Task: estimate the GW (G0W0 from PBE) result for MgCa4Te5 [R-3m] (at 6 GPa).
Answer: theoretical band gap E_g 2.2 eV

Task: estimate the DFT-r2SCAN result for Ti2Nb2Ge3 [R-3m].
Answer: volume per atom 18 Å^3/atom